{"compound": "Ba3CaLa2N4", "space_group": "Pm", "method": "r²SCAN+D3(BJ)", "mean interatomic distance between calcium and its 3 nearest neighbouring atoms [angstrom]": 2.470, "mean interatomic distance between barium and its 3 nearest neighbouring atoms [angstrom]": 2.686}